We ran r²SCAN on a trigonal C4Tl4Zr5(0001) slab in P-3m1, no. 164 and found that its work function is 3.8 eV.